DFT results

* monoclinic HfO2 (space group P21/c), Nb-on-Hf substitution next to the O vacancy, charge +1, on the O site with 4 Hf at 2.14 to 2.25 Å, atom: Hf with 6 O at 2.04 to 2.20 Å, 2.2 Å from the defect: r²SCAN (remark: the vacancy's electrons may be shared out unevenly) ground-state q_Bader(Hf) 2.49 e, Hf Bader charge variation ΔQ with respect to the perfect lattice -0.16 e